DFT results

[LAK on r²SCAN geometries] a-InGaZnO4 at a low density of 5.53 g/cm³, Zn atom (bonded to 4 O at 1.94 to 2.02 Å) (the higher in coupling of 2 such), defect-free, melt-quenched sample 7 (remark: such values missed their lab check; a learned potential made the glass): ⁶⁷Zn NMR quadrupolar coupling parameter C_Q = 23.2 MHz